Computed values

Cu at the (20-21)[1-210] symmetric tilt grain boundary in hcp Ru, one solute atom per 0.72 nm²; r²SCAN (remark: not checked against measurements; the host has moments that may be an artifact); free-surface segregation energy, ΔE_seg^FS, relative to substitutional solute in bulk Ru, with the solute where cleavage leaves it (negative = segregation favored): -1.13 eV
clean (110) facet of W, reaction Hf(NEtMe)4 → Hf(NEtMe)3* + NEtMe* (Hf(NEtMe)4 = tetrakis(ethylmethylamido)hafnium) at a full inhibitor layer of 3-hexyne (bound by hexyne → C6H9* + ½ H2; 3.4 per nm²), 1.48 nm² cell; rev-vdW-DF2//r2SCAN+rVV10 (remark: not checked against measurements; from a constrained structure, not a true saddle); saddle-point energy relative to the isolated reactants: 5.06 eV; barrier height measured from the adsorbed state: 5.78 eV; increase in TS energy caused by the inhibitor, relative to the uninhibited surface, each at its best site: 7.76 eV
CH₃CHNHCH₃* → CH₃CNHCH₃* + H* on Rh(111); r2SCAN+rVV10//rev-vdW-DF2 (remark: not checked against measurements; the slab's lower magnetic state isn't used); energy of reaction with all species adsorbed separately: -0.27 eV
GaCl₃/hydroxylated m-HfO₂(1̄11), OH density 2.3 nm⁻² terminal and 2.3 nm⁻² bridging, coverage 0.76 per nm², intact; r2SCAN+rVV10; shortest adsorbate–surface Cl–Hf distance: 2.74 Å; shortest adsorbate–surface Ga–O distance: 1.86 Å; largest change in Ga-Cl bond length on adsorption: 0.126 Å
isolated neutral Ti–Rh atom pair, lowest electronic state found, head-on collision, by centre-of-mass energy; scalar-relativistic MP2 (remark: not checked against measurements); closest-approach distance at 100 eV: 1.000 Å; closest-approach distance at 300 eV: 0.798 Å; closest-approach distance at 1000 eV: 0.591 Å; closest-approach distance at 3000 eV: 0.4071 Å
diamond cubic Si [Fd3̄m], substitutional Cl dopant, in its lowest form at each charge; r²SCAN (remark: the spin is unsure); relaxation volume at charge +1, Fermi level at the top of the valence band: 10.6 Å3; relaxation volume at charge +1, Fermi level at the bottom of the conduction band: 7.8 Å3; biaxial strain coefficient of the defect formation energy ((001) plane, tensile positive), lowest value over all orientations, charge state +1, Fermi energy at the valence-band edge: -104 meV/%; largest (most positive) strain derivative of the formation energy among defect orientations, (001) biaxial tension, charge state +1, Fermi level at the valence band maximum: -36 meV/%; lowest slope of formation energy vs. tensile strain among defect orientations, uniaxial stress along [110], charge +1, Fermi level at the valence band maximum: -49 meV/%; formation energy change per unit tensile strain under [110] uniaxial stress, highest value over orientations, q = +1, E_F at the valence band maximum: 4 meV/%
single Cl dopant replacing a host atom 3.6 Å under the Cu(100) surface; rev-vdW-DF2 (remark: this method missed its lab check on pure metals); Cl_Cu defect formation energy with chemical potentials fixed by gas-phase HCl minus ½ H₂ for Cl and the elemental solid for Cu: 2.20 eV; E_segr from a like site at 5.4 Å depth to this site (negative if exothermic): 0.11 eV
indium zinc oxide (amorphous, 1 In per 1 Zn), O atom (bonded to 3 In and 1 Zn; 3.59 Å from the defect) at interstitial H (charge -1; as a hydroxyl; nearest metals Zn at 2.4 Å, Zn at 2.5 Å, In at 2.5 Å, In at 2.6 Å and In at 2.7 Å); r²SCAN (remark: not checked against measurements; a learned potential made the glass; it may ionize in a larger cell; metals trap two of the electrons, and in HSE06 such forms are almost never as stable as charge +1; includes a lasting rearrangement of the glass; without the cell's charged background, about 0.2 eV higher per unit of positive charge; with the core hole its sign may differ); initial-state O 1s binding energy relative to the average for oxygen in the defect-free film: -0.15 eV; initial-state O 1s core-level shift (CLS) from the same atom's binding energy in the pristine structure: -0.13 eV
metal-to-metal interface of bcc Mo(110) with an interfacial O dose of 55.2 × 10¹⁴ at/cm², listed from the bottom up, close-packed rows parallel; RPBE (remark: the same calculation in r2SCAN missed its lab check; an idealized interface; the parted faces rebuild; a lower structure may exist); work of separation along the weakest cleavage plane: 0.48 J m⁻²
ferroelectric LiNbO3 [R3c], Ta on Li's site; r²SCAN (remark: the spin is unsure); number of unpaired spins in charge state +4: 0.0; number of unpaired spins in charge state +3: 1; number of unpaired spins in charge state +2: 0.0
Si(100)-(2×1), with one OH and one H on each dimer, and every OH on the same side of the row versus amorphous HfO2 with 6.7 OH per nm², initial uptake of MoO2Cl2 after the inhibitor (dimethylamino)trimethylsilane (100 Pa; a full layer wherever it stays), precursor at 10 Pa; transition-state theory on r2SCAN+rVV10 (no better than guessing on published processes) (remark: this method missed its lab check on sticking probabilities; first steps on ideal surfaces, not a film's selectivity; one patch of a glass that a learned potential made; this approach missed its lab check on selectivity; uptake on hydroxylated Si may be too low); log10 of the uptake rate on hydroxylated Si over that on HfO2 (250 °C): -22.6
hydrogen interstitial (H_i) in low-density amorphous InGaZnO₄, density 5.53 g/cc, 32 sampled sites that can trap electrons, Fermi level at the conduction band minimum; HSE06 (remark: a learned potential made the glass); site fraction with stable q = +1: 97 %; site fraction with stable q = -1: 3 %
the reaction Mo(NH3)(CO)5* → Mo(NH3)(CO)4* + CO* on Mo/N-terminated β-Mo2N(001); harmonic transition-state theory on rev-vdW-DF2 (remark: this method missed its lab check on barriers; an earlier saddle may be higher; the saddle is mainly another motion than the bond's breaking); log10 k_fwd (s⁻¹) at 200 °C: 7.9; log10 k_fwd (s⁻¹) at 300 °C: 8.8; log10 k_fwd (s⁻¹) at 400 °C: 9.4; log10 of the reverse rate constant in s⁻¹ at 300 °C, per site at unit coverages: -1.7
isolated neutral Ar–Zn atom pair, lowest electronic state found, relative to the separate atoms; scalar-relativistic Hartree-Fock (remark: not checked against measurements); interaction potential at an internuclear distance of 0.2 Å: 10139.0 eV; interaction potential at an internuclear distance of 0.25 Å: 6271.9 eV; interaction potential at an internuclear distance of 0.3 Å: 4035.1 eV; interaction potential at an internuclear distance of 0.35 Å: 2721.2 eV; interaction potential at an internuclear distance of 0.4 Å: 1921.0 eV; interaction potential at an internuclear distance of 0.45 Å: 1407.6 eV
gas-phase reaction Zr(NHEt)(NMe2)3 → ZrH(NMe2)3 + HN=CHMe; transition-state theory on PBE0-D3(BJ) (remark: not checked against measurements; the saddle lies below the separated products); log10 of the high-pressure-limit rate constant in s⁻¹ at 200 °C: -6.0; log10 of the high-pressure-limit rate constant in s⁻¹ at 300 °C: -2.7; log10 of the high-pressure-limit rate constant in s⁻¹ at 400 °C: -0.4
Lu in place of Al at the 180° domain wall on (11-20) in wurtzite AlN, the armchair inversion boundary, charge 0, one defect per 107 Å² of wall, wall moving held flat; LDA on r2SCAN+rVV10 geometries (remark: not checked against measurements); activation energy for the domain wall to step through the defect (easier direction): 1.762 eV; barrier to the wall stepping through the defect in the less favourable direction: 1.762 eV; highest overall energy barrier for domain-wall motion past the defect in the easier direction: 2.015 eV; E_a for domain-wall motion past the defect (overall, hard direction): 2.015 eV; E_b of the pristine domain wall (same wall area): 1.946 eV
cyclic CH(SiI₃)CHCHCHCH adsorbed on Si-terminated Mo₃Si(110); RPBE//rev-vdW-DF2 (remark: the same calculation in rev-vdW-DF2 missed its lab check); surface binding energy of the adsorbate, E_b (negative if bound): -0.58 eV; formation energy with HI(g), SiH₄(g), CH₄(g) and H₂(g) as reference species: 4.29 eV
TiSi (titanium silicide) [Pnma], (100) facet, outer planes as cut: Si/Si/Ti/Ti at depths of 0.0/0.6/1.4/2.4 Å, axes: 6.5 × 3.6 × 5.0 Å; optB88-vdW//rev-vdW-DF2 (remark: not checked against measurements); WF: 5.09 eV
isolated neutral Li–As atom pair, lowest electronic state found, head-on collision, by centre-of-mass energy; scalar-relativistic ωB97M-V (remark: not checked against measurements); closest-approach distance at 1000 eV: 0.275 Å; closest-approach distance at 3000 eV: 0.1635 Å
polar orthorhombic (Pca21) ZrO₂ with Ca on 3.12% of the cation sites and compensating vacancies on 1.56% of the O sites, (001) film at -1% biaxial strain, one quasi-random Zr31CaO63 cell, uniform polarization reversal through the tetragonal structure; r2SCAN+rVV10; transition-state cell volume normalised by the number of cation sites: 33.62 Å3; theoretical energy gap (at the transition state): 4.25 eV
gas-phase reaction GaMe2(hmds) → GaMe2 + hmds, hmds: bis(trimethylsilyl)amido; PBE0-D3(BJ) (remark: not checked against measurements); enthalpy of bond dissociation at 298 K: 390.1 kJ/mol; molar reaction entropy Δ_rS_m at 298 K and 1 bar: 215 J/(mol K)
P21/c monoclinic ZrO₂ with 6.25% Gd and 6.25% Sc cation-site substitution and 3.12% compensating O-site vacancies, stress-free, one quasi-random Zr28Gd2Sc2O62 cell; r2SCAN+rVV10; ECN(O): 3.4; average bond length of O: 2.143 Å
the gas-phase reaction GeH2I2 → GeH2I + I; ωB97M(2)//PBE0-D3(BJ); enthalpy of bond dissociation at 298 K: 266.6 kJ/mol
AlN (aluminum nitride) [P6₃mc], substitutional Ge solute on the N site at the (0001) deformation fault (I2), charge -1; r²SCAN (remark: not checked against measurements); dopant segregation energy at the site closest to the fault plane, taken from the side of the polar fault with the lower dopant energy, negative values meaning segregation is favored: -0.011 eV; dopant segregation energy at the most favorable site near the fault, taken from the side of the polar fault with the lower dopant energy, negative values meaning segregation is favored: -0.178 eV
Ni3Sn-type MoRh₃; r2SCAN with spin–orbit coupling (remark: not checked against measurements); a-axis ρ₀λ figure of merit in the constant-mean-free-path approximation: 9.94 ×10⁻¹⁶ Ω m²; resistivity–mean free path product for transport along c, constant-λ approximation: 7.82 ×10⁻¹⁶ Ω m²; ρλ averaged over directions at constant λ: 9.12 ×10⁻¹⁶ Ω m²
indium gallium oxide (amorphous, 3 In per 1 Ga), O atom (bonded to 3 In; 2.93 Å from the defect) at an O vacancy holding one H (charge +1; as H on metal; the missing O was bonded to 4 In; nearest metals In at 2.1 Å, In at 2.2 Å, In at 2.3 Å, In at 3.0 Å and Ga at 3.3 Å); r²SCAN (remark: such values missed their lab check; a learned potential made the glass); ¹⁷O QCC (C_Q): 4.83 MHz; asymmetry parameter η of the electric field gradient tensor: 0.72
loss of neutral OH from Ru(OH)₄⁻ to form Ru(OH)₃⁻ in the gas phase; ωB97M-V//ωB97X-D3(BJ) (remark: not checked against measurements; a ground state's spin is unsure); 0 K dissociation energy: 4.00 eV
the gas-phase reaction SiMe3(NEt2) + H2O → SiMe3(OH) + HNEt2; transition-state theory on ωB97M-V//PBE0-D3(BJ) (remark: not checked against measurements; the barrier from the reactants' complex may be much higher); log10 of the reaction frequency per molecule (s⁻¹) in 100 Pa of co-reactant at 200 °C: -7.8; log10 of the reaction frequency per molecule (s⁻¹) in 100 Pa of co-reactant at 300 °C: -6.2; log10 of the reaction frequency per molecule (s⁻¹) in 100 Pa of co-reactant at 400 °C: -5.0
Ga-substituted m-phase ZrO₂ (P21/c) with a Ga cation fraction of 6.25% and a compensating O-vacancy fraction of 1.56%, clamped to the polar phase's (001) plane at 0% biaxial strain, in its own lowest orientation, one quasi-random Zr30Ga2O63 cell; r2SCAN+rVV10; volumetric mass density: 5.809 g cm⁻³; effective IR-active phonon frequency: 345 1/cm
hydroxylated α-cristobalite SiO₂(101) (single silanols, 4.9 OH/nm²), band of the rock of CH3 bonded to N (the 2nd highest in wavenumber of 3 such; one mode per cell) at the reacting site after the step O-Hf(C5H5)(NMe2)2* → O-HfH(C5H5)(NMe2)* + MeN=CH2 (earlier: HfCp(NMe2)3 binds at O-H and loses NMe2 as HNMe2), 1.6 nm² cell; r2SCAN+rVV10 (remark: such values missed their lab check in r2SCAN+rVV10; the product may have lower forms); ω_harm: 1147 1/cm; harmonic frequency with H replaced by D: 924 1/cm
germanium (space group Fd-3m) substitutionally doped with boron to 8.1×10²⁰ atoms/cm³ (1.85 atomic percent), periodic array of neutral dopants, at the undoped r2SCAN lattice, no spin-orbit coupling, conduction band edge taken at L; TASK on r2SCAN geometries (remark: the same calculation in HSE06 missed its lab check; the band edge that is followed isn't the host's outermost in this method); theoretical shift in band-gap energy when the undoped host is given as many holes, balanced by a uniform negative background charge: 0.010 eV
NaLuPd₆O₈ (sodium lutetium palladium oxide) [Pm3̄], r2SCAN structure; r²SCAN (remark: it has a gap, or nearly one, in some functional, so may be no metal); ρ₀λ product (constant mean free path approximation): 88.5 ×10⁻¹⁶ Ω m²